DFT results

According to r2SCAN+rVV10 with HSE06 band edges, a missing Te atom in ZrOTe [#129] (remark: further charges may be stable) has a transition level above valence band (+2/0) of 0.91 eV and a transition level below conduction band (+2/0) of 0.38 eV.
According to HSE06 hybrid DFT, a missing O atom in N-Nb2O5 [#12] (4i Wyckoff site with reduced coordinates (0.3, 0, 0.78)) (remark: further charges may be stable; By its imaginary polar vibration the perfect crystal would distort at 0 K, and these numbers are for the undistorted form) has a transition level above valence band (+2/+1) of 2.63 eV and a transition level below conduction band (+2/+1) of 0.51 eV.
At the DD-RSH-CAM level, substitutional P on the Si site in ordered Ge0.25Si0.75O2 [#154] (at (x, y, z) = (0.73, 0, 2/3), Wyck. 3a) shows a transition level above valence band (+1/-1) of 7.51 eV and a transition level below conduction band (+1/-1) of 2.45 eV.
According to PBE0, substitutional N on the O site adjacent to substitutional As on the Ge site in rutile GeO2 has a transition level above valence band (+1/0) of 1.93 eV.
At the HSE06 hybrid DFT level, substitutional Se on the As site in PtAs2 [#205] (remark: further charges may be stable) shows a transition level above valence band (+1/0) of 0.61 eV and a transition level below conduction band (+1/0) of 0.00 eV.
According to HSE06 hybrid DFT, S on N's site in Ba3NF3 [P21/m] has a transition level above valence band (+1/0) of 2.26 eV and a transition level below conduction band (+1/0) of 0.01 eV.
At the HSE06 hybrid DFT level, the H interstitial in scheelite-type HfGeO4 shows a transition level above valence band (+1/-1) of 4.46 eV and a transition level below conduction band (+1/-1) of 1.79 eV.
At the HSE06 hybrid DFT level, substitutional O on the N site in Ca3Ga2N4 [#15] (8f (0.16, 0.08, 0.57)) shows a transition level above valence band (+1/-1) of 2.94 eV and a transition level below conduction band (+1/-1) of 0.24 eV.
According to r2SCAN with HSE06 band edges, a Se antisite on the Sb site in Cu3SbSe3 [#62] has a transition level above valence band (+1/-1) of 0.35 eV and a transition level below conduction band (+1/-1) of 0.96 eV.
According to HSE06 hybrid DFT, C on P's site in K4BeP2 [R-3m] has a transition level above valence band (+1/0) of 0.64 eV, a transition level below conduction band (+1/0) of 1.24 eV, a transition level above valence band (0/-1) of 1.74 eV and a transition level below conduction band (0/-1) of 0.15 eV.
At the HSE06 hybrid DFT level, a missing Ba atom in BaSi7P10 [#1] shows a transition level above valence band (+2/-1) of 0.59 eV, a transition level below conduction band (+2/-1) of 0.79 eV, a transition level above valence band (-1/-2) of 0.72 eV and a transition level below conduction band (-1/-2) of 0.66 eV.
According to r2SCAN with HSE06 band edges, substitutional Li on the Sr site in Sr2Sb2O2Se3 [#12] (remark: By its imaginary polar vibration the perfect crystal would distort at 0 K, and these numbers are for the undistorted form) has a transition level above valence band (0/-1) of 0.00 eV and a transition level below conduction band (0/-1) of 1.16 eV.
At the r2SCAN meta-GGA level, substitutional Te on the P site adjacent to substitutional O on the P site in zincblende GaP [#216] (remark: the host may rearrange around O_P–Te_P(0)) shows a transition level above valence band (+2/0) of 0.54 eV.
According to r2SCAN with HSE06 band edges, an O self-interstitial in triclinic WO3 [#2] has a transition level above valence band (+2/+1) of 1.56 eV, a transition level below conduction band (+2/+1) of 1.41 eV, a transition level above valence band (+1/0) of 1.59 eV, a transition level below conduction band (+1/0) of 1.38 eV, a transition level above valence band (0/-2) of 2.48 eV and a transition level below conduction band (0/-2) of 0.49 eV.
At the r2SCAN+rVV10 with HSE06 band edges level, Cu vacancy in AgCuGa2Te2Se2 [C2] shows a transition level above valence band (0/-1) of 0.04 eV and a transition level below conduction band (0/-1) of 1.15 eV.
According to HSE06 hybrid DFT, substitutional Li on the Zn site in Ag2ZnSiTe4 [#82] has a transition level above valence band (0/-1) of 0.04 eV and a transition level below conduction band (0/-1) of 1.51 eV.